DFT results

1. the aqueous conversion of [WO2(C2O4)(OH)2]²⁻ (distorted octahedral, singlet, ligand bound by 2 carboxyl O) to [WO3(C2O4)]²⁻ (trigonal bipyramidal, singlet, ligand bound by 2 carboxyl O), balanced by liquid water; ligand, in any protonation state: oxalate: LC-ωPBE-D3(BJ)/SMD//B3LYP-D4 with no outer waters (remark: not checked against measurements) ΔG° at 25 °C 14.1 kJ mol⁻¹
2. O(ads) on Ru(0001) predosed with O to 7.9 atoms per nm², in-plane cell area 1.02 nm²: rev-vdW-DF2 closest O(ads)–Ru(surf) contact 1.97 Å
3. amorphous In-Ga-Zn-O (In:Ga:Zn = 1:3:6), O atom (of a hydroxyl; neighbours Ga at 1.89 Å (which has 4 O), Zn at 1.99 Å (4 O), Zn at 2.12 Å (5 O); H at 0.981 Å; 0.98 Å from the defect) at interstitial H (charge -1; as a hydroxyl; nearest metals Ga at 2.3 Å, Zn at 2.4 Å, Zn at 2.5 Å, Zn at 2.6 Å and Zn at 2.6 Å): LAK ΔSCF on r²SCAN geometries (remark: a learned potential made the glass; metals trap two of the electrons, and in HSE06 such forms are almost never as stable as charge +1; includes a lasting rearrangement of the glass; without the cell's charged background, about 0.2 eV higher per unit of positive charge) O 1s XPS binding energy shift vs. the mean over O atoms in the defect-free film 1.87 eV
4. transition state of the gas-phase ligand exchange Co(acac)2 + BH3 → CoH(acac) + BH2OC(CH3)(CHC(CH3)(O)), quartet path, step 1 of 2; acac: acetylacetonate: ωB97X-D3(BJ) B-O bond distance (bond that forms during the reaction) 1.57 Å, Mayer bond order for the boron–oxygen bond established in the course of the reaction 0.52
5. porous organosilicate glass (SiCOH) with two methyl groups to three Si (modelled as Si27C18O45H54), reaction Si-CH3 + H2O → Si-OH + CH4 of one molecule with one Si-CH3 bond, at one 1.84 Å bond picked as typical, with the attacked Si bonded to 3 O and 1 C, and the leaving C to 3 H and 1 Si at angles of 111°, 111° and 112° to the bond: transition-state theory on r²SCAN+rVV10 (remark: not checked against measurements; the glass is a bond-switching model; no tunnelling or back reaction) log10(A/s⁻¹) at 900 °C (ZPE term included in A) 12.4
6. tantalum(IV) carbide (Fm-3m), (111) slab, 15.5 Å slab with stepped termination, surface cell a = 6.31 Å, b = 6.31 Å, γ = 60°, one of its two surfaces, Ta site at depth 1.18 Å from the outermost atom: DFT (r2SCAN) partial charge from Bader analysis 1.67 e, closest Ta-C contact 2.076 Å
7. InGaZnO4 (P2/m), Sn on Ga's site next to a vacancy of O, with its cations ordered, in its lowest form at each charge: hybrid DFT (HSE06) (remark: the pair may not be bound; not checked against measurements) lowest principal elastic dipole moment at charge +3 and EF = Ev (positive sign: defect expands the lattice) 10.0 eV, second-largest principal value of the elastic dipole tensor Pij at q = +3 with the Fermi level at the valence band edge (positive sign for expansion) 17.5 eV, largest elastic dipole eigenvalue at charge +3, Fermi energy at the valence-band maximum (positive if the lattice expands) 32.3 eV
8. gaseous Cu(OMe)2, name: dimethoxocopper: ωB97M-V without VV10//ωB97X-D3(BJ) (remark: not checked against measurements) mean static electronic polarisability 12.9 Å^3